Simulation summary

At the DFT-PBEsol level, Ir/Rh(111) (single adatom) (remark: functionals disagree on its spin) shows a nearest-neighbour distance to Rh at the preferred adsorption site of 2.41 Å, an adsorption height at the most stable site, measured from the clean surface's topmost atom of 1.79 Å, a net atomic charge from Bader analysis at the most stable site of -0.11 e, a magnitude of the adatom's Hirshfeld magnetic moment (spin only) at the lowest-energy site of 0.00 μ_B and a hcp-hollow energy minus fcc-hollow energy of -0.029 eV.